Computed values

amorphous InGaZnO4 with 6.9 OH per nm², C atom (in C6H18HfN3; bonded to 3 H and N; C-N 1.47 Å) of the adsorbed product of the step O-H* + Hf(NMe2)4 → O-Hf(NMe2)3* + HNMe2, coverage 0.86 per nm²
functional: r²SCAN ΔSCF on r²SCAN+rVV10 geometries
remark: its lab check passed, but had no case like this; one small patch, and a learned potential made the glass; the surface is metastable, as it has a lower form; the product may have lower forms
core-level C 1s binding energy (from the vacuum level of the adsorbate-free surface, calibrated to one measured line): 290.78 eV